{"compound": "Na2CaHfTe4", "space_group": "P2/m, No. 10", "system": "(001) in-plane biaxial strain of -0.8%", "method": "r2SCAN meta-GGA", "volume per atom [Å³ per atom]": 30}
{"compound": "Cu2SnSTe2", "space_group": "Cmc21, No. 36", "method": "MACE-MPA-0 (machine-learned potential)", "volume per atom [Å³ per atom]": 26}
{"compound": "Rb2TeO4", "space_group": "I4/mmm, No. 139", "method": "DFT (PBEsol)", "volume per atom [Å³ per atom]": 16}
{"compound": "KIrS2", "space_group": "R3m, No. 160", "method": "DFT-LDA", "volume per atom [Å³ per atom]": 19}
{"compound": "PbSi2CGe2", "space_group": "P3m1, No. 156", "method": "DFT (PBEsol)", "volume per atom [Å³ per atom]": 20}
{"compound": "Sr3S2Se", "space_group": "P-3m1, No. 164", "method": "DFT (PBEsol)", "volume per atom [Å³ per atom]": 28}
{"compound": "wurtzite MgSe", "space_group": "P63mc, No. 186", "method": "r²SCAN+rVV10", "volume per atom [Å³ per atom]": 26}
{"compound": "Hf2PtPd", "space_group": "P4/mmm", "method": "r2SCAN meta-GGA", "volume per atom [Å³ per atom]": 18}
{"compound": "K2Na2HgAs2", "space_group": "R-3m, No. 166", "method": "HSE06 hybrid DFT", "volume per atom [Å³ per atom]": 34}
{"compound": "ZrTiCo2Cu2In2", "space_group": "P-4m2, No. 115", "system": "(110) in-plane biaxial strain of -0.8%", "method": "r2SCAN meta-GGA", "volume per atom [Å³ per atom]": 15}
{"compound": "LiK2BiCl6", "space_group": "R3, No. 146", "method": "DFT (PBEsol)", "volume per atom [Å³ per atom]": 27}
{"compound": "BePbS2", "space_group": "Pmc21, No. 26", "method": "r2SCAN meta-GGA", "volume per atom [Å³ per atom]": 23}
{"compound": "MgZn2O3", "space_group": "I-4m2, No. 119", "system": "at a pressure of 10 GPa", "method": "PET-OMat-S (machine-learned potential)", "volume per atom [Å³ per atom]": 12}
{"compound": "TaRhNi", "space_group": "P63/mmc, No. 194", "method": "SCAN+rVV10", "volume per atom [Å³ per atom]": 14}
{"compound": "BaPtInSn2", "space_group": "Imm2, No. 44", "method": "MACE-MPA-0 (machine-learned potential)", "volume per atom [Å³ per atom]": 28}
{"compound": "Li2Mg2SbAs", "space_group": "P4mm, No. 99", "method": "r2SCAN meta-GGA", "volume per atom [Å³ per atom]": 22}
{"compound": "Sc4TiO8", "space_group": "C2/m, No. 12", "method": "HSE06 hybrid DFT", "volume per atom [Å³ per atom]": 12}
{"compound": "SnPbGe2", "space_group": "Pmc21", "method": "PET-OMAD-S (machine-learned potential)", "volume per atom [Å³ per atom]": 30}
{"compound": "HfNb4", "space_group": "R-3m, No. 166", "method": "PET-OMAD-S (machine-learned potential)", "volume per atom [Å³ per atom]": 18}
{"compound": "SrPdGe3", "space_group": "Fmm2, No. 42", "method": "r2SCAN meta-GGA", "volume per atom [Å³ per atom]": 21}
{"compound": "TaVB4", "space_group": "Immm, No. 71", "method": "HISS", "volume per atom [Å³ per atom]": 8}
{"compound": "ordered Cd0.75Zn0.25Te", "space_group": "Amm2, No. 38", "system": "uniaxial strain ∥ [100]: +3%", "method": "bond-order (force field)", "volume per atom [Å³ per atom]": 33}
{"compound": "CaMgIn2", "space_group": "Fm-3m", "method": "SOGGA11", "volume per atom [Å³ per atom]": 28}
{"compound": "Lu2Hf2O7", "space_group": "C2/m, No. 12", "method": "HSE06 hybrid DFT", "volume per atom [Å³ per atom]": 16}
{"compound": "Ti4GaN2S", "space_group": "P-6m2", "method": "AM05", "volume per atom [Å³ per atom]": 12}
{"compound": "BaRhSnGe2", "space_group": "I4mm", "method": "r2SCAN meta-GGA", "volume per atom [Å³ per atom]": 23}
{"compound": "KTlH2Br4", "space_group": "I422", "method": "PET-MAD-S 1.6 (machine-learned potential)", "volume per atom [Å³ per atom]": 28}
{"compound": "RbTaF6", "space_group": "Fm-3m, No. 225", "method": "r²SCAN+D3(BJ)-ATM", "volume per atom [Å³ per atom]": 26}
{"compound": "Y2ScGaN4", "space_group": "R3m, No. 160", "method": "DFT (PBEsol)", "volume per atom [Å³ per atom]": 12}
{"compound": "Mg6ZnSn", "space_group": "Amm2, No. 38", "method": "HISS", "volume per atom [Å³ per atom]": 22}
{"compound": "CsKLi2Se2", "space_group": "P4mm, No. 99", "method": "DFT (PBEsol)", "volume per atom [Å³ per atom]": 27}
{"compound": "Ca3N2", "space_group": "P-3m1, No. 164", "system": "(10-10) in-plane biaxial strain of +2.4%", "method": "TPSSh", "volume per atom [Å³ per atom]": 18}